Calculated properties

gas-phase dissociative ionization e⁻ + Ru(MeCp)H → RuH⁺ + MeCp + 2 e⁻ by ωB97M-V//ωB97X-D3(BJ) (remark: not checked against measurements; a ground state's spin is unsure) -> E<sub>th</sub> (thermochemical, 0 K) 11.95 eV
gas-phase EI fragmentation pathway TiCl<sub>3</sub>I + e⁻ → TiCl<sub>3</sub> + I⁺ + 2e⁻ by CCSD(T)//ωB97X-D3(BJ) (remark: not checked against measurements; some of this molecule's thresholds have a large triples correction; includes a large, rough spin-orbit shift) -> E<sub>th</sub> (thermochemical, 0 K) 12.74 eV
the gas-phase dissociative electron attachment e⁻ + BH2(OiPr) → BH(OiPr)⁻ + H by CCSD(T)//ωB97X-D3(BJ) (remark: not checked against measurements) -> E<sub>th</sub> (thermochemical, 0 K) 4.26 eV
the gas-phase dissociative ionization e⁻ + SiH2(NHtBu) → SiH2⁺ + NHtBu + 2 e⁻ by B2GP-PLYP-D3(BJ)//ωB97X-D3(BJ) (remark: not checked against measurements) -> E<sub>th</sub> (thermochemical, 0 K) 12.20 eV